DFT results

With SevenNet-0 (machine-learned potential), we obtain for tetragonal intermetallic FeInAl2 (space group I4/mmm) a GH of 17.80 GPa, an isotropic Young's modulus in the Voigt–Reuss–Hill (VRH) scheme of 49.76 GPa, an elastic modulus C11 of 99.73 GPa, an elastic modulus C12 of 92.76 GPa, an elastic modulus C13 of 56.18 GPa and an elastic modulus C33 of 119.9 GPa.

Calculations on rhombohedral BaTa2As2O11 (space group R-3m) ((11-20) in-plane biaxial strain of +2.4%) with PET-MAD-S 1.6 (machine-learned potential) yield a strain energy Es of 7.943 meV/atom and a mean in-plane normal stress in the tension-positive convention of 3.273 GPa.